Na2LiRhH6 in P-3m1, +0.8% biaxial strain in the (0001) plane
functional: DFT-HSE06
remark: without LO-TO splitting
highest Γ-point phonon frequency: 1930 cm^-1